A Zn atom (bonded to 4 O; 3.29 Å from the defect) at interstitial H (charge +1; as a hydroxyl; nearest metals Zn at 2.4 Å, Zn at 2.5 Å, In at 2.7 Å, In at 2.7 Å and Zn at 3.0 Å) in amorphous oxide of In and Zn in the atomic ratio 1:2 was studied in r²SCAN (remark: not checked against measurements; a learned potential made the glass; without the cell's charged background, about 0.2 eV higher per unit of positive charge; with the core hole its sign may differ), where its initial-state Zn 1s core-level binding energy shift relative to the Zn average in the defect-free film equals -0.10 eV and its initial-state Zn 1s core-level binding energy shift relative to the same atom in the defect-free structure equals 0.08 eV.